{"compound": "Co2MoVAs4", "space_group": "P-6m2", "method": "PW91", "calculated bandgap energy [eV]": 0.00}
{"compound": "MoLaCsO₅", "space_group": "P4/nmm", "system": "at 3 GPa", "method": "HSE06@PBE", "calculated bandgap energy [eV]": 4.93}